Computed values

## HgCd2F6 (No. 71)
a fit to the RPA's screening (on r2SCAN's bands) results
screening wavenumber: 1.46 Å⁻¹

## Ti8Ir4PtAu3Zn2 (No. 38)
r²SCAN results
E_form: -0.64 eV per atom